DFT results

monoclinic HfO<sub>2</sub> (P2<sub>1</sub>/c, No. 14), W<sub>Hf</sub>–V<sub>Hf</sub> pair, spin-polarized, total moment 0 μB at charge state -2 and 1 μB at charge state -3 / r2SCAN + one-dimensional multiphonon theory with HSE06 coupling (remark: such values missed their lab check badly, and real capture can be far faster) / electron capture cross-section σ<sub>n</sub> at 300 K via direct multiphonon emission, defect charge q = -2 before capture: 1.1e-19 cm²
alpha-quartz O<sub>2</sub>Si (P3<sub>2</sub>21, No. 154), Al<sub>Si</sub>–H<sub>i</sub> pair, spin-polarized, total moment 0 μB at charge state 0 and 1 μB at charge state -1 / DD-r2SCAN + one-dimensional multiphonon theory with HSE06 coupling (remark: one charge is never the lowest (negative U); one vibration describes it poorly; the carrier changes its orbital on the way; from an extrapolated curve; such values missed their lab check badly, and real capture can be far faster) / electron capture cross-section σ<sub>n</sub> at 300 K via direct multiphonon emission, defect charge q = 0 before capture: 1.6e-22 cm²
corundum (Al<sub>2</sub>O<sub>3</sub>), Mg<sub>Al</sub>–H<sub>i</sub> pair, total magnetization (μB): 1 for q = +1, 0 for q = 0, metastable minimum for q = +1 / HISS + one-dimensional multiphonon theory with HSE06 coupling (remark: one charge is never the lowest (negative U); such values missed their lab check badly, and real capture can be far faster) / hole trapping cross-section at 300 K, direct multiphonon mechanism, trap charge 0 before capture: 6.9e-17 cm²
4H-CSi, P<sub>C</sub>–V<sub>C</sub> pair, hexagonal and quasi-cubic C sites, net spin 1 μB at charge +2 and 0 μB at charge +1, metastable configuration at charge +2 / HSE06 + one-dimensional multiphonon theory (remark: from an extrapolated curve; other routes probably dominate; such values missed their lab check badly, and real capture can be far faster) / electron capture cross-section σ<sub>n</sub> at 300 K via direct multiphonon emission, defect charge q = +2 before capture: 1.9e-22 cm² / electron capture cross-section σ<sub>n</sub> at 150 K via direct multiphonon emission, defect charge q = +2 before capture: 8.6e-23 cm² / electron capture cross-section σ<sub>n</sub> at 450 K via direct multiphonon emission, defect charge q = +2 before capture: 7.2e-22 cm² / direct multiphonon electron capture coefficient at 300 K for the defect in charge state +2: 3.8e-15 cm³/s / local Arrhenius activation energy of the electron-capture cross-section σ<sub>n</sub> at about 300 K, trap charge +2 before capture: 0.06 eV